First-principles data

When orthorhombic Ta3W6NbMo2 (Immm) is calculated with WC (remark: doubtful: it includes the strain energy of another functional's geometry), the mixing energy relative to TaW2Mo and TaW2Nb in the Immm structure is -6.772 meV atom⁻¹.